## VCu [Cmmm], on the lattice of VIr
DFT (LDA) results
D(E) averaged from about 0.2 eV below to about 0.2 eV above EF: 1.324 states/eV per atom
mean magnitude of the group velocity on the Fermi surface: 1.910 10⁵ m/s

## rhombohedral SnCd4Te5 [R-3m, #166]
DFT-r2SCAN results
D(E) averaged from about 0.2 eV below to about 0.2 eV above EF: 0.167 states/eV per atom